Calculated properties

| Compound | Case | Functional | Remark | ¹⁷O C_Q [MHz] |
|---|---|---|---|---|
| a-InGaZnO4 cooled at a rate of 3 × 10¹² K/s | O atom (bonded to 2 In and 2 Ga at 1.88 to 2.41 Å), non-defective cell, melt-quench realization 7 | LAK on r2SCAN geometries | such values missed their lab check; a learned potential made the glass | -3.84 |
| non-crystalline In–Ga–Zn oxide with [In]:[Ga]:[Zn] = 2:1:1 | O atom (bonded to 2 In and 1 Ga; to 2 In and 2 Ga without the defect; 2.60 Å from the defect) at an O vacancy holding two H (charge 0; as two H on metals; the missing O was bonded to 1 In, 1 Ga and 1 Zn; nearest metals Zn at 1.5 Å, Ga at 2.0 Å, In at 2.2 Å, Ga at 2.8 Å and Zn at 3.7 Å) | LAK on r2SCAN geometries | such values missed their lab check; a learned potential made the glass; the sign means little, as η is near 1 | -3.93 |